Computed values

r2SCAN+rVV10 predicts that orthorhombic Ag1 Cu2 P1 S4 (Pmn2₁) has a calculated widest DOS gap near the Fermi level EF of 1.542 eV and a calculated occupied-unoccupied gap of 1.542 eV. DFT-PBEsol predicts that a neutral niobium antisite on the bromine site (Nb_Br) (site 1 of 3) in orthorhombic Br9 Cs5 Nb2 S4 (Immm) (40-atom cell) has a total spin moment per cell of 6 μB. LAK gives Sr4IrS6 (R-3c) a heat of formation of -1.80 eV per atom. MVS predicts that a 2D sheet of monoclinic Ge2 S3 Se5 Sn2 (Pm) (2 layers) (remark: doubtful) has a valence band maximum below the vacuum level of 6.77 eV. DFT-r2SCAN predicts that a zinc-on-copper substitution (Zn_Cu) in rhombohedral Cu3 Se3 Y1 (R3̄) (1 in 12) has a cell parameter a of 6.952 angstrom, a c-axis length of 19.98 angstrom, an average distance from the dopant site to its 7 nearest neighbors of 2.677 angstrom and an atomic volume change ΔΩ/Ω0 of 1.129 %. DFT-PBEsol gives a (100)-oriented surface of monoclinic Hf1 O4 V1 (C2/m) (18.1 Å film) a valence band maximum below the vacuum level of 4.43 eV. PET-OMAD-S (machine-learned potential) gives tetragonal Ti1 V1 W1 (P4/nmm) a V/N of 14.9 Å3/atom. SCAN+rVV10 gives a (010)-oriented surface of monoclinic Au6 Rh1 Zr2 (C2/m) (3.8 Å film) a work function φ of 4.90 eV. DFT-r2SCAN gives a bismuth-on-tellurium substitution (Bi_Te) in orthorhombic Cs1 Te1 (Pbam) (1 in 16) a total spin moment per cell of 1 μB and a maximum atom-resolved spin moment of 0.297 μB. DFT-r2SCAN predicts that a neutral oxygen vacancy (V_O) (6-fold site) in tetragonal Ni1 O6 Sr2 Ta1 (I4/m) (40-atom cell) has a mean density of states in a window of roughly ±0.4 eV centred on EF of 0.125 states/eV per atom, a spin polarisation in the vicinity of the Fermi level of 78.11 %, a total spin moment per cell of 6 μB and a maximum atom-resolved spin moment of 1.409 μB. SevenNet-l3i5 (machine-learned potential) predicts that a neutral rhodium antisite on the cobalt site (Rh_Co) in tetragonal C1 Co1 Rh1 Y2 (P4/mmm) (30-atom cell, from the pure elements) has an E_f of 0.02 eV. r2SCAN+SOC predicts that a neutral gallium vacancy (V_Ga) (site 2 of 2) in rhombohedral Ga1 Mg3 (R3̄m) (32-atom cell) has a mean density of states in a window of roughly ±0.4 eV centred on EF of 0.350 states/eV per atom. SOGGA11 gives Y2Pd6Si (R-3m) a calculated energy band gap of 0.00 eV. optB88-vdW gives tetragonal Al8 Pd1 Ti2 (P4/mmm) a mean density of states in a window of roughly ±0.4 eV centred on EF of 0.480 states/eV per atom. DFT-r2SCAN gives monoclinic Ag8 Al2 Pd1 Zn1 (Cm) (close pair) a mean density of states in a window of roughly ±0.4 eV centred on EF of 0.290 states/eV per atom. rMS-RPBEl predicts that tetragonal Al1 Mn2 (I4/mmm) (remark: doubtful: it includes the strain energy of another functional's geometry) has a heat of formation of -0.15 eV per atom. DFT (LDA) gives a neutral copper antisite on the silver site (Cu_Ag) in orthorhombic Ag1 Au1 Cu2 (Pmmm) (32-atom cell) a mean density of states in a window of roughly ±0.4 eV centred on EF of 0.272 states/eV per atom. DFT-PBEsol predicts that monoclinic Ba1 Cd1 Cs2 S4 Zn1 (Cm) has a V/N of 30.1 Å3/atom. DFT-r2SCAN gives a zirconium-on-vanadium substitution (Zr_V) (next to 1 Rh and 13 V) in tetragonal Rh1 V7 (I4/mmm) (1 in 28) a cell parameter a of 4.229 angstrom, a c-axis length of 12.01 angstrom, an average distance from the dopant site to its 14 nearest neighbors of 2.811 angstrom and an atomic volume change ΔΩ/Ω0 of 1.997 %. HSEsol gives an antimony-on-arsenic substitution (Sb_As) (site 1 of 6) in trigonal Al4 As6 Ga1 In1 (P3m1) (1 in 24) a calculated widest DOS gap near the Fermi level EF of 1.261 eV and a calculated occupied-unoccupied gap of 1.261 eV. DFT-r2SCAN gives a (101̄0)-oriented surface of trigonal Au1 In1 Pd2 Sn2 (P3̄m1) (4.0 Å film) a mean density of states in a window of roughly ±0.2 eV centred on EF of 0.554 states/eV per atom. DFT-HSE06 gives Br substituting for Te in CuSbTe (P213) (1 in 8) a mean density of states in a window of roughly ±0.4 eV centred on EF of 0.449 states/eV per atom. DFT-HSE06 gives a bismuth-on-sulfur substitution (Bi_S) in CuAu-ordered CuInS₂ (P4̄m2) (1 in 16) (remark: doubtful: it includes the strain energy of another functional's geometry) a substitutional energy of 2.44 eV. DFT-r2SCAN gives a chromium-on-silicon substitution (Cr_Si) in B20 NiSi (1 in 16) a mean density of states in a window of roughly ±0.4 eV centred on EF of 0.322 states/eV per atom, a spin polarisation in the vicinity of the Fermi level of -0.88 %, a total spin moment per cell of 4.249 μB and a maximum atom-resolved spin moment of 3.340 μB. PET-MAD-S 1.6 (machine-learned potential) predicts that an arsenic-on-tin substitution (As_Sn) (8-fold site) in tetragonal Ba1 Pt1 Sn3 (I4mm) (1 in 15) has a substitutional energy of 0.15 eV. DFT-r2SCAN gives a (100)-oriented surface of monoclinic Al3 As3 In2 P2 (C2) (13.6 Å film) an electron affinity (EA) of 3.43 eV. HSE12s predicts that a (11-20) film of HgAsP (about 9 Å thick (on the ordered crystal's own axes)) (remark: doubtful: this k-mesh is coarse for a metal) has a valence band maximum below the vacuum level of 4.77 eV. mBEEF gives a neutral S vacancy (next to 3 Co and 1 Mg) in MgZnCo4S8 (F-43m) (28-atom cell) a calculated widest DOS gap near the Fermi level EF of 0.715 eV and a calculated occupied-unoccupied gap of 0.715 eV. DFT-r2SCAN gives a (101̄1)-oriented surface of rhombohedral Pd3 Te4 (R3̄m) (10.5 Å film) a mean density of states in a window of roughly ±0.2 eV centred on EF of 0.559 states/eV per atom. MS0 predicts that monoclinic Ga2 S1 Se1 (P2/m) has a calculated minimum vertical band gap of 1.648 eV. DFT-HSE06 predicts that a tungsten-on-titanium substitution (W_Ti) (site 1 of 5) in tetragonal N4 Ta3 Ti5 (P4mm) (1 in 20) has a substitutional energy of 0.40 eV. DFT-HSE06 gives orthorhombic Al1 N1 Zr3 (Cmcm) a mean density of states in a window of roughly ±0.2 eV centred on EF of 0.397 states/eV per atom.